MgLi2SiSeS3 in Cm
functional: DFT (PBEsol)
polycrystalline shear wave velocity: 2.675 km s⁻¹
Debye temperature Θ_D from the average sound velocity: 326.1 K

Cd3InAlO6 in R3m, neutral oxygen vacancy (site 3 of 6), 33-atom cell, from the pure elements
functional: AM05
remark: doubtful: it includes the strain energy of another functional's geometry
defect formation energy: 2.35 eV

D88 Zr5Si3, substitutional gold impurity at the zirconium site (8-fold site), 1 in 20
functional: DFT (PBEsol)
DOS within ~0.4 eV of E_F: 0.574 states/eV per atom

AlB2-type MgB2, substitutional sulfur impurity at the boron site, 1 in 48
functional: DFT (PBEsol)
substitution energy E_sub: -0.29 eV

CaCuAs in P-6m2, (11-20) surface, 10.2 Å film
functional: DFT (LDA)
remark: doubtful
workfunction: 3.95 eV

Ir10CoAu in C2/m
functional: TPSS
DOS within ~0.4 eV of E_F: 1.218 states/eV per atom

RuPtCuAl in Pmmm
functional: BEEF-vdW
remark: doubtful: the cell and its end members may not have kept one structure
Pt2CuAl–Ru2CuAl mixing energy (P4/mmm endmembers as reference): 18.41 meV/atom

Ba2CrO3F in P4/nmm
functional: LDA+U
largest local spin magnetic moment μ_spin: 2.841 μB